Crystal & System & Method & Remark & Arrhenius activation energy of desorption of the gaseous product (250 °C) [eV] & Log10 of the rate constant of desorption of the gaseous product in s⁻¹ (250 °C) \\
\hline
HfO$_{2}$($\bar{1}$11) (monoclinic, hydroxylated, terminal OH 2.3/nm², bridging OH 2.3/nm²) & reaction O-H* + HfCp(NMe2)3 → O-Hf(C5H5)(NMe2)2* + HNMe2 (HfCp(NMe2)3 = (cyclopentadienyl)tris(dimethylamido)hafnium), surface cell area 1.31 nm², p = 10 Pa & transition-state theory on ωB97M-V//r²SCAN+rVV10 & not checked against measurements & 0.73 & 11.5 \\